| Crystal | Space group | Functional | Calculated direct gap Eg^dir [eV] |
|---|---|---|---|
| BaNiO2 | Cmcm | r²SCAN+U | 1.71 |